First-principles data

CoNi2Si (Fm-3m) by DFT (LDA) → net magnetization 0.27 μB/atom
Sr3MgNb2O9 (strontium magnesium niobate) (P-3m1), +0.5% [11-20] uniaxial strain by DFT-PBE → mean transverse strain ε_trans -0.123 %
Zr2InC MAX phase by SevenNet-l3i5 (machine-learned potential) → volume per atom 18.7 Å³/atom
NaAgBrI (R3m) by MACE-MPA-0 (machine-learned potential) → softest optical mode frequency at q = 0 (negative if unstable) 25.86 cm^-1